Computed values

- gaseous MoO2FCl, name: chlorofluorodioxomolybdenum: ωB97X-D3(BJ) Mo partial atomic charge (Hirshfeld) 0.99 e, Hirshfeld charge on each O atom -0.30 e, F partial atomic charge (Hirshfeld) -0.23 e, Cl partial atomic charge (Hirshfeld) -0.15 e
- gaseous MoO2Cl2⁺, doublet, cation of: dichlorodioxomolybdenum: ωB97X-D3(BJ) Mo partial atomic charge (Hirshfeld) 1.02 e, lowest net atomic charge on O from Hirshfeld population analysis -0.12 e, most positive oxygen Hirshfeld atomic charge -0.03 e, Hirshfeld charge on each Cl atom 0.06 e, Hirshfeld spin population on the Mo atom -0.12, minimum Hirshfeld atomic spin population ρs(O) 0.25
- gaseous Mo(PF3)4, name: tetrakis(trifluorophosphine)molybdenum: ωB97X-D3(BJ) Mo partial atomic charge (Hirshfeld) 0.15 e, least positive Hirshfeld charge on one trifluorophosphine ligand -0.09 e, most positive Hirshfeld charge on one trifluorophosphine ligand 0.01 e
- gaseous Mo(CO)(PF3), name: carbonyl(trifluorophosphine)molybdenum: ωB97X-D3(BJ) (remark: a ground state's spin is unsure) Mo partial atomic charge (Hirshfeld) 0.34 e, CO ligand charge (Hirshfeld) -0.22 e, net Hirshfeld charge of the PF3 fragment -0.13 e, Hirshfeld spin population on the Mo atom 1.83, integrated spin density on the CO ligand (Hirshfeld partitioning) 0.09, Hirshfeld spin population on the trifluorophosphine ligand 0.08
- gaseous MoF5(SH)⁻, doublet, anion of: pentafluoro(sulfanyl)molybdenum: ωB97X-D3(BJ) Mo partial atomic charge (Hirshfeld) 0.81 e, lowest net atomic charge on F from Hirshfeld population analysis -0.34 e, most positive fluorine Hirshfeld atomic charge -0.27 e, Hirshfeld charge on the SH ligand -0.28 e, Hirshfeld spin population on the Mo atom 0.81, minimum Hirshfeld atomic spin population ρs(F) -0.01
- gaseous MoCl4Br, name: bromotetrachloromolybdenum: ωB97X-D3(BJ) Mo partial atomic charge (Hirshfeld) 0.63 e, lowest net atomic charge on Cl from Hirshfeld population analysis -0.19 e, most positive chlorine Hirshfeld atomic charge -0.05 e, Br partial atomic charge (Hirshfeld) -0.08 e, Hirshfeld spin population on the Mo atom 0.80, minimum Hirshfeld atomic spin population ρs(Cl) -0.01
- gaseous MoHCl2, name: dichlorohydridomolybdenum: ωB97X-D3(BJ) Mo partial atomic charge (Hirshfeld) 0.54 e, H partial atomic charge (Hirshfeld) -0.12 e, Hirshfeld charge on each Cl atom -0.21 e, Hirshfeld spin population on the Mo atom 2.77, Hirshfeld spin population on the H atom 0.01, Hirshfeld atomic spin population of each Cl 0.11
- gaseous MoO2(acac)2, name: bis(acetylacetonato)dioxomolybdenum: ωB97X-D3(BJ) Mo partial atomic charge (Hirshfeld) 0.93 e, Hirshfeld charge of each terminal oxygen attached directly to the central molybdenum -0.34 e, Hirshfeld charge on each acetylacetonato ligand -0.12 e
- gaseous MoS⁺, quartet, cation of: molybdenum monosulfide: ωB97X-D3(BJ) Mo partial atomic charge (Hirshfeld) 0.91 e, S partial atomic charge (Hirshfeld) 0.09 e, Hirshfeld spin population on the Mo atom 3.35, Hirshfeld spin population on the S atom -0.35
- gaseous MoCp2Cl⁻, singlet, anion of: chlorobis(cyclopentadienyl)molybdenum: ωB97X-D3(BJ) Mo partial atomic charge (Hirshfeld) 0.35 e, Hirshfeld charge per Cp ligand -0.47 e, Cl partial atomic charge (Hirshfeld) -0.42 e
- gaseous Mo(NtBu)(NH2)⁺, triplet, cation of: amido(tert-butylimido)molybdenum: ωB97X-D3(BJ) Mo partial atomic charge (Hirshfeld) 0.93 e, net charge on the tert-butylimido ligand from Hirshfeld population analysis 0.09 e, Hirshfeld fragment charge of the amide (NH2) ligand -0.02 e, Hirshfeld spin population on the Mo atom 2.09, Hirshfeld spin population summed over the atoms of the tert-butylimido (NtBu) ligand -0.14, Hirshfeld spin population of the amido group 0.05
- gaseous Mo(NH2)4, name: tetraamidomolybdenum: ωB97X-D3(BJ) Mo partial atomic charge (Hirshfeld) 0.68 e, Hirshfeld charge on each NH2 ligand -0.17 e
- gaseous MoOF, name: fluorooxomolybdenum: ωB97X-D3(BJ) Mo partial atomic charge (Hirshfeld) 0.67 e, O partial atomic charge (Hirshfeld) -0.36 e, F partial atomic charge (Hirshfeld) -0.31 e, Hirshfeld spin population on the Mo atom 2.95, Hirshfeld spin population on the O atom 0.00, Hirshfeld spin population on the F atom 0.05
- gaseous MoCl5(SMe)⁻, doublet, anion of: pentachloro(methanethiolato)molybdenum: ωB97X-D3(BJ) Mo partial atomic charge (Hirshfeld) 0.57 e, lowest net atomic charge on Cl from Hirshfeld population analysis -0.34 e, most positive chlorine Hirshfeld atomic charge -0.27 e, Hirshfeld charge on the methanethiolato ligand -0.14 e, Hirshfeld spin population on the Mo atom 0.93, minimum Hirshfeld atomic spin population ρs(Cl) 0.02
- gaseous MoH⁺, quintet, cation of: molybdenum monohydride: ωB97X-D3(BJ) Mo partial atomic charge (Hirshfeld) 1.07 e, H partial atomic charge (Hirshfeld) -0.07 e, Hirshfeld spin population on the Mo atom 4.01, Hirshfeld spin population on the H atom -0.01
- gaseous MoCl3(NCMe)2⁻, quintet, in loosely held pieces, anion of: bis(acetonitrile)trichloromolybdenum: ωB97X-D3(BJ) Mo partial atomic charge (Hirshfeld) 0.28 e, Hirshfeld charge on each Cl atom -0.44 e, Hirshfeld spin population on the Mo atom 3.42, Hirshfeld atomic spin population of each Cl 0.12